{"compound": "a-SiO2 with an OH site density of 4.1 sites/nm²", "system": "reaction [C7H17NO2Si]H* + MoO2Cl2 → [C7H17NO2Si]MoO2Cl* + HCl at a full inhibitor layer of (3-aminopropyl)triethoxysilane (bound by APTES + H* → SiC7H18NO2* + C2H6O; 1.4 per nm²), less one molecule per cell,, simulation cell cross-section 1.45 nm²", "method": "ωB97M-V//r2SCAN+rVV10", "remark": "not checked against measurements; one patch of a glass that a learned potential made; the slab has a lower form", "transition-state energy (relative to the separated reactants) [eV]": 0.16, "activation barrier (from the adsorbed state) [eV]": 1.45, "reaction energy (from the separated reactants to the adsorbed products) [eV]": -0.09, "reaction energy (from the separated reactants to the separated products) [eV]": 0.20}
{"compound": "amorphous-phase ZrO2", "system": "reaction Zr-O + NH3 → Zr-NH2 + H-O of one molecule with one Zr-O bond, one bond selected for low ETS, r = 2.02 Å, CN(attacked Zr) = 6 O, CN(leaving O) = 3 Zr, θ(Zr–O–Zr) = 130° and 132° relative to the bond", "method": "r2SCAN on r2SCAN+rVV10 geometries", "remark": "barely checked against measurements; a learned potential made the glass; other bonds change too; probably about 0.2 eV too low, to judge by coupled cluster on molecules; the search is unsure in glasses with a metal; the attacked bond doesn't fully break", "transition-state energy (relative to the free gas and the empty glass) [eV]": 0.90}